First-principles data

According to rev-vdW-DF2//r²SCAN+rVV10, the reaction [C4H7O2]* + Ru(tmm)(CO)3 → [C4H7O2]Ru(tmm)(CO)2* + CO (Ru(tmm)(CO)3 = tricarbonyl(trimethylenemethane)ruthenium) at a full inhibitor layer of butanoic acid (bound by nPrCOOH + OH* → C4H7O2* + H2O; 3.4 per nm²) on amorphous SiO2 with 4.1 OH per nm² (1.45 nm² cell) (remark: not checked against measurements; one patch of a glass that a learned potential made; the slab has a lower form) has a reaction energy (from the separated reactants to the adsorbed products) of 1.00 eV and a reaction energy (from the separated reactants to the separated products) of 1.18 eV.
According to transition-state theory on rev-vdW-DF2//r²SCAN+rVV10, the reaction C4H9S* → C4H8 + SH* at a full inhibitor layer of butanethiol (bound by BuSH → C4H9S* + ½ H2; 6.1 per nm²) on bare Co(0001) (1.47 nm² cell) (remark: r2SCAN+rVV10 missed its lab check on layers' densities and losses; a higher saddle may lie on the way; with estimated vibrations) has a Arrhenius activation energy of the forward reaction (250 °C) of 2.02 eV, a log10 of the rate constant of the forward reaction in s⁻¹ (250 °C) of -6.3 and a log10 of the reverse rate constant in s⁻¹ (250 °C) of 2.0.
According to DFT-r2SCAN, interstitial H near the interface of Si3N4 on Si(001) (4.3 Å into the amorphous Si3N4 from interface 2, bonded to 1 N at charge +1, bonded to 1 Si at charge -1) (remark: one site in one model; the same calculation in HSE06 missed its lab check) has an effective correlation energy U (charge 0) of -3.22 eV.
According to r²SCAN+rVV10, the α-Al2O3(0001)-supported Sb_3 cluster (bare support) (lowest-energy 2D structure, lying flat) (remark: the flat form isn't level) has a shortest Sb-Sb distance within the cluster of 2.77 Å, a shortest distance to a surface O atom of 2.15 Å, a net Bader charge on the cluster of 0.02 e, a net Hirshfeld spin moment on the cluster of 0.7 μB and an adhesion energy against the free cluster frozen in this shape (positive if bound) of 2.05 eV.
According to r²SCAN ΔSCF, an O atom (of a hydroxyl; neighbours In at 2.13 Å (which has 4 O), In at 2.39 Å (6 O), In at 2.57 Å (6 O); H at 0.968 Å; 0.97 Å from the defect) at interstitial H (charge +1; as a hydroxyl; nearest metals In at 2.6 Å, In at 2.8 Å, In at 2.8 Å, In at 3.0 Å and Ga at 3.1 Å) in a-In–Ga–Zn–O with cation ratio In:Ga:Zn = 2:1:1 (remark: a learned potential made the glass; without the cell's charged background, about 0.2 eV higher per unit of positive charge) has a core-level O 1s binding-energy shift (relative to its element's mean in the defect-free film) of 1.88 eV.
At the r²SCAN-D4//ωB97X-D3(BJ) level, the gas-phase dissociative ionization e⁻ + GaMeCl2 → GaMeCl + Cl⁺ + 2 e⁻ (remark: not checked against measurements) shows a thermochemical threshold energy at 0 K of 17.37 eV.
At the transition-state theory on ωB97M-V//r²SCAN+rVV10 level, Mo(CO)6 adsorbed on a full inhibitor layer of acetylacetone (enol) (bound by Hacac + NH2* → C5H7O2* + NH3; 3.4 per nm²), less one molecule per cell, on a-Si3N4 with 4.3 NH2/nm² and 4.3 NH/nm² (1.16 nm² supercell) (remark: not checked against measurements; one patch of a glass that a learned potential made; the slab has a lower form; with estimated vibrations) shows a Arrhenius activation energy of molecular desorption (250 °C) of 0.61 eV, a log10 of the rate constant of molecular desorption in s⁻¹ (150 °C) of 9.2, a log10 of the rate constant of molecular desorption in s⁻¹ (250 °C) of 10.6 and a log10 of the rate constant of molecular desorption in s⁻¹ (350 °C) of 11.5.
At the PBEsol on rescaled r²SCAN geometries (VASP) level, B substituting for Al at an intrinsic stacking fault (ISF) on (111) in aluminum antimonide (AlSb) (F-43m) (charge state 0) (remark: not checked against measurements) shows a segregation energy (on the site nearest the fault plane, negative if bound) of 0.026 eV and a segregation energy (on the lowest site near the fault, negative if bound) of -0.008 eV.
At the PBE0-D3(BJ)//ωB97X-D3(BJ) level, the gas-phase dissociative electron attachment e⁻ + SiF3(acac) → SiF3 + acac⁻ (acac: acetylacetonato) (remark: not checked against measurements) shows a thermochemical threshold energy at 0 K of 1.92 eV.
According to DFT-HSE06, a Si vacancy with added 4 H near the interface of nitrided SiO2 on 4H-SiC(11-20) (2.2 Å into the 4H-SiC from interface 1) (remark: one site in one model) has a net spin moment (charge state +1) of 1 μB and a largest Hirshfeld spin of one atom, on C (charge state +1) of 0.56 μB.
At the harmonic transition-state theory on rev-vdW-DF2 level, the reaction Nb(Cp)* → Nb* + (Cp)* on Si-terminated NbSi2(10-12) (remark: this method missed its lab check on barriers; the surface itself rearranges; a much lower path may exist; DFT didn't follow the whole path) shows a log10 of the backward rate constant in s⁻¹ (300 °C, per site at unit coverages) of 4.5.
At the ωB97M-V/SMD//B3LYP-D4 level, Si–N bond cleavage by OH⁻ at Si(NH2)2-NH in the Si(NH2)2NH(SiH2NH)2 ring (silicon nitride cluster model) in aqueous solution (3 added explicit waters, c(etchant) = 1 mol/L, along the associative path) (remark: this method missed its lab check) shows a Gibbs energy of the reactant complex relative to the separated reactants (25 °C) of 31.4 kJ/mol, a Gibbs energy of the first transition state relative to the separated reactants (Si-O forms, 25 °C) of 60.5 kJ/mol, a Gibbs energy of the first intermediate relative to the separated reactants (adduct, 25 °C) of 35.3 kJ/mol, a Gibbs energy of the second transition state relative to the separated reactants (H transfer, 25 °C) of 52.2 kJ/mol, a Gibbs energy of the second intermediate relative to the separated reactants (adduct, 25 °C) of 17.4 kJ/mol and a Gibbs energy of the third intermediate relative to the separated reactants (adduct, 25 °C) of 66.4 kJ/mol.
According to r²SCAN+rVV10, CO/Si(100)-(2×1)-Cl (one Cl bonded to each dimer atom) (not dissociated, surface concentration 0.85E14 cm-2) has a net Bader charge on the adsorbate of 0.00 e and a vacuum level shift on adsorption of 0.00 eV.
According to DFT-r2SCAN, an O vacancy in a TiN(001)/monoclinic ZrO2(010)/TiN(001) stack (distance to the outermost electrode plane 2.0 Å, interface 2, neighbours: 1 Ti, 2 Zr, sheet density 9.2×10¹³ cm⁻²) (remark: one site in one model) has a number of Bader electrons that the electrode gains from the defect of 0.53 and a shortest distance across the vacancy, Ti-Zr of 3.17 Å.
According to HSE06 on r²SCAN+rVV10 geometries, a freestanding (100)-oriented HfO2 thin film 6 cation layers thick, cut from the ferroelectric orthorhombic Pca2_1 phase (P ∥ c, 2 × (O → 2 F) per face, 25 Å² cell) (remark: not checked against measurements) has a surface energy (mean of both faces, relative to the crystal and free HF and H2O at 0 K) of -1.08 J/m2, an energy relative to the bulk monoclinic (P21/c) phase and free HF and H2O at 0 K of -211.0 meV per cation, an energy of the crystal that it was cut from relative to the bulk monoclinic (P21/c) phase of 72.4 meV per cation, an energy change from the bare film (per O replaced by 2 F, taking up HF and giving off H2O, negative if favorable) of -2.052 eV, a magnitude of the difference between its faces' vacuum levels of 0.00 eV and a change in ionisation energy from the bare film (from the bulk band edge, mean of both faces) of 1.55 eV.
According to rev-vdW-DF2, an antiparallel bilayer of HfSe2 in AbC AcB stacking (sites lettered from the bottom, anions in capitals, doped by two symmetric gates, carriers at 300 K, atoms held fixed, steps are vacuum above minus below, each extrapolated to the plane midway between the outermost atoms) (remark: the same calculation in r2SCAN+rVV10 missed its lab check) has an electrostatic potential step with 3×10¹³ holes per cm² of 40.8 mV, an electrostatic potential step with 1×10¹³ holes per cm² of 51.3 mV, an electrostatic potential step with 0.3×10¹³ holes per cm² of 67.1 mV, an electrostatic potential step with no carriers of 80.4 mV, an electrostatic potential step with 0.3×10¹³ electrons per cm² of 60.7 mV and an electrostatic potential step with 1×10¹³ electrons per cm² of 37.4 mV.